DFT results

PBEsol+SOC run on Co2SnU2 (space group P4/mbm), (100) surface plane, 10.8 Å film finished: net spin moment = 0.22 μ_B/atom
r²SCAN+rVV10 run on F8Ge2Sn (space group C2/m), H_{F} (site 3 of 3), 1 in 24 finished: unit-cell parameter a = 9.440 Å, unit-cell parameter b = 7.167 Å, unit-cell parameter c = 4.970 Å, average nearest-neighbor distance at the 2-coordinate dopant site = 2.201 Å, volumetric strain based on volume per atom = -2.974 %